Simulation summary

The complex formed by zinc substituting for aluminum and yttrium substituting for aluminum (Zn(Al)–Y(Al)) in 2H-AlN (charge +1, spin 1, about C1 symmetry, nucleus: Al with 4 N at 1.87 to 1.91 Å, 4.34 Å from the atom with the most spin) was studied in PBEsol on HSE06 geometries, where its quadrupole coupling eQVzz/h of ²⁷Al equals 4.18 MHz and its net spin on the atom (in its Voronoi cell) equals 0.001 electrons.
Cl on O's site next to Zr on Al's site in alpha-Al2O3 (space group R-3c) (charge +1, spin 1/2, about C1 symmetry, nucleus: Al with 6 O at 1.80 to 1.99 Å, 3.18 Å from the atom with the most spin) was studied in DD-PBE0 on HSE06 geometries, where its quadrupole coupling eQVzz/h of ²⁷Al equals -4.28 MHz and its net spin on the atom (in its Voronoi cell) equals 0.005 electrons.